At the DFT-HSE06 level, a magnesium–nitrogen defect pair (Mg$_{\mathrm{Zr}}$–N$_{\mathrm{O}}$) in m-zirconia (charge +2, spin 1/2, on the O site with 3 Zr at a mean 2.09 Å, about C1 symmetry, nucleus: Zr with 7 O at 2.04 to 2.47 Å, 3.54 Å from the atom with the most spin) (remark: the isotropic part is numerically unsure by about 3 MHz; the isotropic part lacks core polarization) shows an isotropic hyperfine parameter a for zirconium-91 of -4.50 MHz.